Simulation summary

r2SCAN gives Sr2Os4GeP3 (space group Amm2) (at 3 GPa) a longest distance from Os to its first shell of neighbours of 2.461 Å and a change in volume of -3.533 %.

r2SCAN predicts that Zr₈OsRu (space group P1̄, no. 2) ([001] axis strained uniaxially by -1.6%) has a longest distance from Os to its first shell of neighbours of 2.823 Å and a mean transverse strain of 0.471 %.

r2SCAN gives ordered OsSbTe₀.₅S₀.₅ (space group P1̄, no. 2) ([010] axis strained uniaxially by -2.4%) a longest distance from Os to its first shell of neighbours of 2.895 Å and a mean transverse strain of 0.546 %.

r2SCAN predicts that OsRuRh8 (space group P2/m) (-3% biaxial strain in the (100) plane) has a longest distance from Os to its first shell of neighbours of 2.703 Å and a strain normal to the (100) plane of 1.807 %.

r2SCAN gives La₂OsRhSi₄ (space group Amm2, no. 38) a longest distance from Os to its first shell of neighbours of 2.423 Å.